DFT results

Calculations on the (100) tetragonal CaGa2SiN4 surface (space group No. 121) (7.4 Å thick layer) with DFT (LDA) (remark: doubtful: it includes the strain energy of another functional's geometry) yield a surface energy σ of 2.69 J m-2. With DFT-HSE06, we obtain for the (001) monoclinic Ni2PtF8 surface (space group No. 12) (12.5 Å thick layer) (remark: not the ground state) a surface energy σ of 0.13 J m-2. Calculations on the (100) surface of La2Fe2O3S2 (space group I4/mmm) (7.9 Å film) with DFT-HSE06 (remark: doubtful: it includes the strain energy of another functional's geometry) yield a surface energy σ of 1.54 J m-2. Calculations on the (100) monoclinic Al3PAs2 surface (space group No. 5) (11.9 Å thick layer) with DFT-PBEsol yield a surface energy σ of 0.89 J m-2. Calculations on the (10-10) hexagonal PdTe surface (14.4 Å thick layer) with HSE03 (remark: doubtful: it includes the strain energy of another functional's geometry) yield a surface energy σ of 0.41 J m-2. Calculations on the (100) tetragonal SrNi2P2 surface (space group No. 139) (15.6 Å thick layer) with HISS (remark: doubtful: it includes the strain energy of another functional's geometry) yield a surface energy σ of 1.02 J m-2. With r²SCAN+SOC, we obtain for the (11-20) rhombohedral Ta2VC2 surface (space group No. 166) (7.7 Å thick layer) (remark: doubtful: it includes the strain energy of another functional's geometry) a surface energy σ of 3.57 J m-2. With BEEF-vdW, we obtain for the (010) monoclinic Zr2Ta3Ge4 surface (space group No. 14) (3.5 Å thick layer) (remark: doubtful: it includes the strain energy of another functional's geometry) a surface energy σ of 2.09 J m-2.